CuAuSn (space group F-43m)
functional: HSE06
DOS within ~0.4 eV of E_F: 0.294 states/eV per atom

MgAg3Zn3 (space group P63/m)
functional: r²SCAN+D4
volume per atom: 15.8 Å3/atom

MgAgCu (space group P4/nmm), (001) surface plane, slab thickness = 10.0 Å
functional: PBEsol
surface energy: 1.15 J/m²

ZrPtSe4 (space group C2/m), I incorporated on the Se sublattice (I_Se) (next to 3 Pt), 1 in every 24 substituted
functional: r²SCAN+D3(BJ)
substitutional energy: 0.73 eV

ScTiCo2 (space group P4/mmm), (110) surface plane, slab thickness = 8.4 Å
functional: LDA
magnetic moment per atom: 0.00 μ_B/atom

AlB2-type yttrium diboride, Bi incorporated on the Y sublattice (Bi_Y), 1 in every 8 substituted
functional: TM
DOS within ~0.4 eV of E_F: 0.303 states/eV per atom

lanthanum stannate (La2Sn2O7) (space group Fd-3m), Pr incorporated on the La sublattice (Pr_La), 1 in every 8 substituted
functional: HISS
remark: doubtful
calculated max. energy gap near E_F: 4.833 eV
experiment: undoped La2Sn2O7 (pyrochlore, Fd-3m): band gap 4.5 eV

Li8Ba2Bi3Sb (space group Pm)
functional: PET-OMAD-S+D3(BJ) (machine-learned potential)
polycrystalline shear wave velocity: 2.046 km s⁻¹
θ_D from elastic constants: 235.8 K

Ta2Ru (space group I4/mmm), (001) surface plane, slab thickness = 4.8 Å
functional: PBEsol+DMFT
largest long-lived d-shell local moment in the paramagnetic state: 0.060 μ_B
maximum instantaneous local moment of a d shell: 1.494 μ_B
quasiparticle mass enhancement: 1.037

WCo (space group R-3m), (11-20) surface plane, slab thickness = 8.0 Å
functional: r2SCAN
magnetic moment per atom: 0.74 μ_B/atom

V5Cr4 (space group I4/mmm), (110) surface plane, slab thickness = 12.3 Å
functional: HSE06
DOS within ~0.2 eV of E_F: 0.726 states/eV per atom

Au2CuSn (space group R3m), Pd incorporated on the Au sublattice (Pd_Au) (10-fold site), 1 in every 16 substituted
functional: r2SCAN
substitutional energy: -0.55 eV

Ti3CuAl2 (space group P2/m), (001) surface, 6.8 Å film
functional: r2SCAN
vacuum work function: 4.24 eV

AuSn4Sb (space group C2/c), (110) surface plane, slab thickness = 11.4 Å
functional: MS-PBEl
DOS within ~0.2 eV of E_F: 0.452 states/eV per atom

RhNi3 (space group Pm-3m), (111) surface plane, slab thickness = 8.2 Å
functional: HSE06
magnetic moment per atom: 0.99 μ_B/atom

Mg4LaIr2 (space group P42/mnm), (100) surface plane, slab thickness = 8.4 Å
functional: r2SCAN
mean NN distance: 2.662 Å
height difference between the highest and lowest nuclei in the film: 7.284 Å
minimum interatomic distance: 2.557 Å